Simulation summary

Mg2SSe in I-42d, -1% biaxial strain in the (001) plane by r²SCAN → computed min. direct gap 3.715 eV
Nb2WMo4 in R3m by HSE → computed electronic band gap 0.00 eV
PbZrBa2O6 in Fm-3m, cubic by HSE (remark: doubtful: it includes the strain energy of another functional's geometry) → enthalpy of mixing ΔH_mix from the Pm-3m end members BaZrO3 and BaPbO3 -15.11 meV atom⁻¹
ordered Cs0.25Rb0.75HSe in P1, triclinic, under uniaxial strain of -2% in the [100] direction by PET-OMat-S (machine-learned potential) → atomic volume 31.7 A^3/atom